Simulation summary

ScHf₂Ta₃C₆ [C2/m]
functional: r²SCAN
D_calc: 12.03 g/cc
energy relative to competing phases: -6 meV/atom
energy of cohesion: 8.11 eV atom⁻¹
Fermi-level density of states: 0.22 per eV per atom

ordered HgAs₀.₇₅P₁.₂₅ [P1]
functional: AMSET without the carriers' screening of phonons (r²SCAN's bands fitted to HSE06's, with spin-orbit coupling)
Fröhlich scattering fraction for holes in the impurity-free crystal at 600 K: 94 %
p-type power factor anisotropy at 600 K (AMSET, best-axis peak over worst-axis value at the same doping): 1.2
AMSET best-axis power factor S²σ at optimal hole doping at 600 K: 17.0 μW/(cm K²)
AMSET-predicted p-type electrical conductivity at a carrier density of 10¹⁹ cm⁻³ and T = 600 K: 61 S/cm
μh (p = 10¹⁹ cm⁻³, 600 K, AMSET): 38 cm² V⁻¹ s⁻¹

AlSi₈As [Pmn2₁]
functional: HSE
calculated band gap: 1.21 eV

LiIn₄Se₅ [R-3m]
functional: r²SCAN
ΔEf: -0.73 eV atom⁻¹

FeGaRh2O6 [R3]
functional: r²SCAN+U
bulk modulus B: 236 GPa

SrZn₂O₃ [Imm2]
functional: r²SCAN
rigidity modulus: 42 GPa
Young's modulus: 112 GPa

Tm₃S₄ [Pmmm], (001) surface
functional: r²SCAN+rVV10
WF: 3.56 eV

Sc₃InS₆ [R3]
functional: Boltzmann equation in r²SCAN
relative coherence contribution to the lattice thermal conductivity at 300 K (BTE, r2SCAN): 10.04 %
max-to-min anisotropy ratio of the phonon thermal conductivity at 300 K from r²SCAN BTE calculations: 1.14
worst-direction phonon thermal conductivity kph at 300 K (Boltzmann transport, r2SCAN): 2.75 W/m·K
mean fractional phonon linewidth at T = 300 K from r²SCAN Boltzmann transport calculations: 2.32 %
directionally averaged lattice thermal conductivity κL at 300 K from the r2SCAN phonon BTE: 2.88 W/m·K

Ho3AsSeS [P3m1]
functional: r²SCAN+rVV10
color coordinate difference a* − b*: 34

HfAl₃C₃ [P6₃/mmc]
functional: r²SCAN
absolute reflectance anisotropy between polarizations at 555 nm: 20 points

BaMn₂OTe₂ [Imm2]
functional: r²SCAN
spin-phonon frequency shift Δω at Γ: 24 1/cm
lowest q = 0 optical vibrational frequency among the two magnetically ordered states: 62 1/cm

Mg2Mn(CN2)3 [P-3m1]
functional: r²SCAN
magnetization M: 0.00 μ_B/atom

ScSiSe₃ [R-3], temperature: 300
functional: r²SCAN+rVV10
phonon thermal conductivity κph in the direction where it is highest, from the Boltzmann equation with r2SCAN at 300 K: 10.96 W/m·K
average LTC at 300 K excluding isotope scattering, from r2SCAN Boltzmann transport calculations: 8.07 W/m·K
four-phonon contribution to the total scattering rate of heat-carrying phonons at 300 K (BTE, r2SCAN): 4.9 %
Λ at κ_cum/κL = 0.5 (r2SCAN phonon BTE, 300 K): 77.4 nm
κ_lat along the a axis at 300 K from the phonon Boltzmann equation in r2SCAN: 10.96 W/m·K
b-axis κl at T = 300 K obtained by solving the BTE with the r²SCAN functional: 10.96 W/m·K

RbCuO [I4/mmm], temperature: 300
functional: Boltzmann equation in r²SCAN+U
directionally averaged κL at 300 K (BTE, r2SCAN+U): 1.96 W/m·K
smallest principal value of the lattice thermal conductivity tensor at 300 K from the Boltzmann transport equation with r²SCAN+U: 1.91 W/m·K
lattice thermal conductivity anisotropy κ_max/κ_min at 300 K (r2SCAN+U, BTE): 1.08
r2SCAN+U average phonon linewidth-to-frequency ratio at 300 K: 3.7 %
r2SCAN+U coherence fraction κC/(κP + κC) at 300 K: 9 %

Ti₅NbSb₂ [P-4m2]
functional: r²SCAN+rVV10
magnetization M: 0.55 μ_B/atom

Fe₂Co [P-3m1]
functional: r²SCAN
cell volume per atom: 11.5 Å3/atom

ordered CaTa₀.₅Nb₀.₅O₂F [Pbcm]
functional: r²SCAN
ΔEf: -3.31 eV atom⁻¹

Mg₂Ni₉Ga₈ [P6/mmm]
functional: phonons alone in r²SCAN, at 300 K
electron mean free path λ at 300 K (r2SCAN): 20.0 nm

KCuZn₁₂ [Fm-3c], spin-orbit: if heavy
functional: phonons alone in r²SCAN, at 300 K
phonon-limited electrical resistivity at 300 K (r2SCAN, including any spin-orbit correction): 28.09 micro-ohm cm
r2SCAN electron mean free path at 300 K, including any spin-orbit correction: 8.3 nm

RaTcO3 [P63/mmc]
functional: HSE
calculated band gap: 3.03 eV

RbB₂PO₆ [I-42d], temperature: 300
functional: r²SCAN
lattice thermal conductivity along the c axis at 300 K (BTE, r2SCAN): 2.19 W/m·K

HoCu3CrTi3O12 [P2/c]
functional: r²SCAN+U
bulk modulus B: 229 GPa

Ca2AuP [Fm-3m]
functional: r²SCAN
bulk modulus B: 59 GPa

NiAlSi [F-43m]
functional: r²SCAN
rigidity modulus: 70 GPa
Young's modulus: 181 GPa

Sc₂TeO₆ [P4₂/mnm], temperature: 300, mass of: Te, mass: 183.8
functional: Boltzmann equation in r²SCAN, with Te's mass set to 183.8
coherence fraction κC/(κP + κC) at 300 K from r2SCAN BTE calculations with one element's mass modified: 2.37 %
four-phonon scattering fraction for heat-carrying modes at 300 K from the Boltzmann transport equation with r2SCAN and an altered atomic mass for one element: 2.6 %
phonon MFP at 50% κL accumulation at 300 K from the r2SCAN BTE with the atomic mass of one element modified: 79.9 nm
a-axis lattice thermal conductivity κ_lat at 300 K with mass substitution on one element (r2SCAN, phonon BTE): 17.44 W/m·K
κl,b (300 K, BTE, r2SCAN, mass substitution on one element): 17.44 W/m·K
c-axis lattice thermal conductivity at 300 K from the Boltzmann transport equation in r2SCAN with the atomic mass of one element altered: 17.63 W/m·K

ilmenite-type MgGeO3 [R-3]
functional: G0W0@r²SCAN, with spin-orbit coupling where it matters, averaged at 300 K, over all directions
average effective mass of holes in one-shot GW: 2.12 m₀

In₇SnO₁₂ [R-3]
functional: GGA-PBEsol
ρ(300 K) for 8 nm × 8 nm wire: 71.7 micro-ohm cm

CsNaY₂In(O₂)F₉ [Amm2]
functional: HSE
calculated band gap: 5.62 eV

Mg2SnS4 [P2/m]
functional: HSE
calculated band gap: 1.29 eV
lab value: Mg2SnS4 (orthorhombic, Pnma): band gap 2.05 eV (approximate)

Sc₂Mg₆N [P-3m1], spin-orbit: if heavy
functional: phonons alone in r²SCAN, at 300 K
phonon-limited electrical resistivity at 300 K (r2SCAN, including any spin-orbit correction): 12.44 micro-ohm cm
r2SCAN electron mean free path at 300 K, including any spin-orbit correction: 15.4 nm

chalcopyrite BeGeN₂
functional: r²SCAN+rVV10
bulk modulus B: 212 GPa

Sc₃O₂N [P-3m1]
functional: r²SCAN
cell volume per atom: 11.1 Å3/atom